DFT results

1. monoclinic NiFe₂Se₄ [C2/m]: DFT (r2SCAN) (remark: doubtful) atomic volume 18 Å³ per atom
2. tetragonal Au₃PSe₄ [I4̄2m]: DFT (PBEsol) atomic volume 24 Å³ per atom